DFT results

DFT-r2SCAN gives a Ga atom (bonded to 4 O; 3.01 Å from the defect) at an O vacancy (charge 0; the missing O was bonded to 1 In and 2 Ga; nearest metals Ga at 1.7 Å, In at 2.0 Å, Ga at 2.1 Å, Ga at 3.0 Å and Zn at 3.3 Å) in amorphous InGaZnO4 (cooled at 270 K/ps) (remark: such values missed their lab check; a learned potential made the glass; the sign means little, as η is near 1) a C_Q(⁷¹Ga) of 20.4 MHz and an electric field gradient asymmetry parameter of 0.94.